ordered Hf0.5Ti0.5SeTe, sheet by HSEsol (remark: doubtful: this k-mesh is coarse for a metal) => work function 4.79 eV